First-principles data

Compound	Space group	Case	Functional	Calculated minimum vertical band gap [eV]
cadmium orthostannate	#55	ε_[001] = +1.5%, uniaxial	DD-RSH-CAM	3.124
MoMgN2	#194	-	QSGW	2.397